Simulation summary

r2SCAN+rVV10 on rev-vdW-DF2 geometries gives an ordered monolayer of the phosphonic acid C12H11O3P (R-PO(OH)2 → RPO3H* + H*, R = biphenyl-4-yl, H* on a surface anion) on unfunctionalized Cu2O(111) (remark: not checked against measurements; a non-stoichiometric surface may be more stable; a small difference, which magnifies errors; at one density or more, not every molecule is bonded to the surface; at one density or more, protons moved, so the layer isn't quite the equation's product; at one density or more, includes a rearrangement of the surface) a reaction energy per added molecule (on going from 3.23 to 4.84 per nm², negative if favourable) of -2.4 eV.
r2SCAN meta-GGA gives an O atom (bonded to 3 In; 3.35 Å from the defect) at interstitial H (charge -1; as H on metal; nearest metals In at 1.7 Å, Zn at 3.0 Å, Ga at 3.2 Å, Zn at 3.4 Å and Zn at 3.5 Å) in amorphous InGaZnO4 (cooled at 270 K/ps) (remark: not checked against measurements; a learned potential made the glass; usually not the lowest form at this charge; without the cell's charged background, about 0.2 eV higher per unit of positive charge; with the core hole its sign may differ) an initial-state O 1s binding-energy shift (relative to its element's mean in the defect-free film) of -0.43 eV and an initial-state O 1s binding-energy shift (relative to the same atom without the defect) of -0.17 eV.
r2SCAN+rVV10 gives the etch step (*C)3SiF + H(g) → (*C)2SiHF + *C• (H• breaking the Si-C back bond, from the Si side) on F/4H-SiC(0001) at a coverage of one F on every surface Si site (0.98 nm² cell) (remark: on the hexagonally stacked one of this polytype's two terraces) a change in the cell's outward dipole (with the products adsorbed, from the surface before the step) of 0.05 e Å.
r2SCAN+rVV10 gives one Li atom on free-standing monolayer h-BN with a Stone-Wales defect (where it lands from above, in a periodic sheet of 72 atoms) (remark: the atom heals the defect) a highest filled level relative to the vacuum (on the atom's side) of -2.94 eV and a lowest empty level relative to the vacuum (on the atom's side) of -1.73 eV.